Calculated properties

Q: What does WC give for a (100)-oriented surface of Zr5Sc4 in I4/mmm, no. 139 (9.5 Å film)?
A: The mean density of states in a window of roughly ±0.2 eV centred on E_F is 1.533 states/eV per atom.

Q: What does PET-OMAD-S+D3(BJ) (machine-learned potential) give for BaSr2V2O8 in R3m?
A: The G_VRH is 30.68 GPa, the E_VRH is 82.61 GPa, the maximum phonon frequency at Γ (simulation cell) is 904.5 1/cm, the Poisson's ratio (Voigt–Reuss–Hill average) is 0.346, the v_L (polycrystal) is 5.152 km s⁻¹ and the polycrystalline transverse sound velocity is 2.498 km s⁻¹.

Task: estimate the mTASK result for Ga5InP2As4 in Pmm2, no. 25.
Answer: theoretical widest DOS gap near the Fermi level E_F 1.641 eV and theoretical E_gap (HOMO-LUMO) 1.641 eV

Task: estimate the r²SCAN result for a (010)-oriented surface of Bi2AgO3F in P2_1/m, no. 11 (3.5 Å film).
Answer: electron affinity 2.34 eV

Task: estimate the GGA-PBEsol result for potassium manganese chloride in P4/mbm, no. 127 (remark: not the ground state).
Answer: G_VRH 16.70 GPa, E_VRH 43.48 GPa, elastic stiffness coefficient c11 51.70 GPa, elastic stiffness coefficient c12 23.53 GPa, elastic stiffness coefficient c13 28.88 GPa and elastic stiffness coefficient c33 67.34 GPa

Task: estimate the EAM (force field) result for Cu2Co5 in C2/m, no. 12.
Answer: G_VRH 61.41 GPa, E_VRH 163.1 GPa, Poisson's ratio (Voigt–Reuss–Hill average) 0.328, v_L (polycrystal) 5.216 km s⁻¹, polycrystalline transverse sound velocity 2.637 km s⁻¹ and Debye temperature Θ_D from the average sound velocity 391.9 K

Task: estimate the GGA-PBEsol result for a (110)-oriented slab of CuFe2Zr3 (about 9 Å thick, with Au for the outermost Cu).
Answer: average nearest-neighbour interatomic distance 2.614 Å, distance between the outermost atomic planes 6.845 Å and nearest-neighbour separation between a substitutional atom and the host film 2.793 Å

Task: estimate the r²SCAN result for AlHf2Ge4 in P-4m2, no. 115.
Answer: formation energy per atom -0.35 eV/atom

Task: estimate the vdW-DF2 result for a (110)-oriented surface of ZnTa8 in I4/mmm, no. 139 (13.6 Å film).
Answer: electron work function 5.02 eV

Q: What does LDA give for a neutral W vacancy (site 1 of 2) in Ti2W3N5 in P-6m2 (40-atom cell)?
A: The mean density of states in a window of roughly ±0.4 eV centred on E_F is 0.395 states/eV per atom.

Task: estimate the r²SCAN result for Ti incorporated on the Nb sublattice (site 1 of 3) in WNb5C2N4 in Imm2, no. 44 (1 in 10).
Answer: mean density of states in a window of roughly ±0.4 eV centred on E_F 0.376 states/eV per atom

Q: What does HSE06 give for Pt incorporated on the Ag sublattice in Zn3Ag2Au6 in C2/m, no. 12 (1 in 6) (remark: doubtful)?
A: The mean density of states in a window of roughly ±0.4 eV centred on E_F is 0.226 states/eV per atom.

Q: What does TPSS give for a sheet of SnTeS4 in Pmn21 (4 layers)?
A: The theoretical band gap is 0.83 eV.

Q: What does r2SCAN+D3(BJ) give for an isolated sheet of PtSn2S6 in C2/m, no. 12 (2 layers)?
A: The ionization potential is 6.59 eV.

Task: estimate the HSE06 result for a (110)-oriented surface of Al2PdPt2Zr3Mg in Amm2, no. 38 (3.5 Å film) (remark: doubtful: this k-mesh is coarse for a metal).
Answer: ionization potential 3.80 eV

Task: estimate the r²SCAN result for Sb incorporated on the S sublattice (next to 3 Ba and 3 Ca) in CaBa2S3 in P-3m1, no. 164 (1 in 12).
Answer: a 4.436 Å, unit cell dimension c 10.75 Å, average distance from the dopant site to its 6 nearest neighbors 3.234 Å and lattice volume change on a per-atom basis 3.207 %